DFT results

We ran r2SCAN meta-GGA on Au2Y6Se3S (space group C2/m, #12) and found that its D(EF) is 0.46 per eV per atom.
We ran r2SCAN meta-GGA on SrPtGa (space group P63/mmc) and found that its D(EF) is 0.57 per eV per atom.
We ran r2SCAN meta-GGA on ZnRh2Sr3 (space group R-3c, #167) and found that its D(EF) is 0.33 per eV per atom.
When SnTi3CN (space group P-3m1, #164) is calculated with r2SCAN meta-GGA, the D(EF) is 0.46 per eV per atom.
We ran r2SCAN meta-GGA on TaCu2Au3 (space group P4/mmm) and found that its D(EF) is 0.49 per eV per atom.
When Bi3Pd4Ca2 (space group Cmce, #64) is calculated with r2SCAN meta-GGA, the D(EF) is 0.34 per eV per atom.
When SnAgPdCa (space group F-43m, #216) is calculated with r2SCAN meta-GGA, the D(EF) is 0.38 per eV per atom.
When Sn2Al3IrLa3 (space group P-62m, #189) is calculated with r2SCAN meta-GGA, the D(EF) is 0.27 per eV per atom.
When Au4Ag4Ca (space group I4/mmm, #139) is calculated with r2SCAN meta-GGA, the D(EF) is 0.31 per eV per atom.
We ran r2SCAN meta-GGA on IrRuMg4Ge2 (space group P-6m2, #187) and found that its D(EF) is 0.51 per eV per atom.
When InZrY2C (space group P4/mmm, #123) is calculated with r2SCAN meta-GGA, the D(EF) is 0.41 per eV per atom.
When TiPt2Al2 (space group Pmmn) is calculated with r2SCAN meta-GGA, the D(EF) is 0.46 per eV per atom.
We ran r2SCAN meta-GGA on TaZrCeN3 (space group P21/m, #11) and found that its D(EF) is 0.31 per eV per atom.
We ran r2SCAN meta-GGA on PtW4Ta5 (space group P4/mmm, #123) and found that its D(EF) is 0.57 per eV per atom.
When YLa3Ba3Te8 (space group R-3m, #166) is calculated with r2SCAN+rVV10, the D(EF) is 0.36 per eV per atom.
When Hf3V8Mo (space group P3m1) is calculated with r2SCAN meta-GGA, the D(EF) is 1.54 per eV per atom.